transition-state theory on r2SCAN+rVV10 (no better than guessing on published processes) predicts that the initial uptake of RuO4 with no inhibitor on disordered RuO2 layer on Ru(0001), with 3.8 OH per nm² (a model of ruthenium's native oxide) versus amorphous SiO2 with 4.1 OH per nm² (under 10 Pa of precursor) (remark: this method missed its lab check on sticking probabilities; first steps on ideal surfaces, not a film's selectivity; one patch of a glass that a learned potential made; the limits are for a further step that takes 1 s or no time; the slab has a lower form; this approach missed its lab check on selectivity; uptake on oxidised Ru may be too high) has a lower limit of log10 of the uptake rate on oxidised Ru over that on SiO2 (150 °C) of 11.3, a lower limit of log10 of the uptake rate on oxidised Ru over that on SiO2 (250 °C) of 10.0, a lower limit of log10 of the uptake rate on oxidised Ru over that on SiO2 (350 °C) of 9.1, a upper limit of log10 of the uptake rate on oxidised Ru over that on SiO2 (150 °C) of 23.4, a upper limit of log10 of the uptake rate on oxidised Ru over that on SiO2 (250 °C) of 22.0 and a upper limit of log10 of the uptake rate on oxidised Ru over that on SiO2 (350 °C) of 21.1.